First-principles data

## RbC8 in Fddd, at 8 GPa
GGA-PBE results
remark: doubtful
density of states within about 0.4 eV of the Fermi level: 0.174 states/eV per atom

## WHfN$_2$ in P$\bar{6}$, ε$_{biax}$ = +1.5% in the (0001) plane
GGA-PBE results
density of states within about 0.4 eV of the Fermi level: 0.167 states/eV per atom
energy relative to the unstrained cell: 9.564 meV/atom
mean in-plane stress, positive in tension: 8.790 GPa

## Co2AuNiAs2 in P-62m
GGA-PBE results
remark: doubtful: the average over energy may be far from the value at the Fermi level itself, and can even change the other way
density of states within about 0.4 eV of the Fermi level: 0.886 states/eV per atom

## Mo$_3$SnTe$_8$ in Pmm2
optB86b-vdW results
density of states within about 0.4 eV of the Fermi level: 0.451 states/eV per atom

## C14 Zn$_2$Ti in P6$_3$/mmc
GGA-PBE results
remark: doubtful
density of states within about 0.4 eV of the Fermi level: 1.098 states/eV per atom

## Mn3IrC in P-4m2, on the lattice of Mn3IrN
GGA-PBE results
density of states within about 0.4 eV of the Fermi level: 0.753 states/eV per atom
largest spin moment on one atom: 2.375 μB

## NbSi$_3$C$_4$ in P3m1
r²SCAN results
remark: doubtful: the average over energy may be far from the value at the Fermi level itself, and can even change the other way
density of states within about 0.4 eV of the Fermi level: 0.170 states/eV per atom

## TiWN2 in P-6m2, P-6m2 order with 8% unlike pairs
r²SCAN results
density of states within about 0.4 eV of the Fermi level: 0.526 states/eV per atom

## Sc4Co7Ge6 in Im-3m, +1.6% uniaxial strain along [111]
r²SCAN results
density of states within about 0.4 eV of the Fermi level: 0.552 states/eV per atom
energy relative to the unstrained cell: 2.897 meV/atom
uniaxial stress, positive in tension: 4.137 GPa

## AuSbAsI in P3m1, at 2 GPa
GGA-PBE results
density of states within about 0.4 eV of the Fermi level: 0.461 states/eV per atom

## VTaN$_2$ in P3m1
GGA-PBEsol results
density of states within about 0.4 eV of the Fermi level: 0.554 states/eV per atom

## ReMoNb$_2$S$_8$ in Pmm2, -1.6% strain applied along the [100] axis
GFN1-xTB (tight binding) results
density of states within about 0.4 eV of the Fermi level: 0.351 states/eV per atom
energy relative to the unstrained cell: 1.658 meV/atom
uniaxial stress, positive in tension: -2.206 GPa

## ZrNbTi2O8 in C222, +2.4% biaxial strain in the (010) plane
LDA results
remark: doubtful: the average over energy may be far from the value at the Fermi level itself, and can even change the other way
density of states within about 0.4 eV of the Fermi level: 0.350 states/eV per atom

## PtTiSi$_2$ in Pmmm, -2.4% strain applied along the [010] axis
GGA-PBEsol results
density of states within about 0.4 eV of the Fermi level: 0.550 states/eV per atom
energy relative to the unstrained cell: 0.658 meV/atom
uniaxial stress, positive in tension: -0.515 GPa

## CdFeTe2 in P-4m2
GGA-PBEsol results
remark: doubtful
density of states within about 0.4 eV of the Fermi level: 0.722 states/eV per atom

## Al$_2$W$_3$Ti$_3$C$_4$ in P$\bar{3}$m1
LDA results
density of states within about 0.4 eV of the Fermi level: 0.362 states/eV per atom